First-principles data

Crystal	System	Theory	Average distance between the defect P and its 4 neighbouring Zn atoms in a supercell of 64 lattice sites sampled at a single k-point [Å]	Total spin magnetic moment [μB]
sphalerite zinc monoselenide	P_Se defect, Td configuration in charge state -1	r2SCAN	2.286	0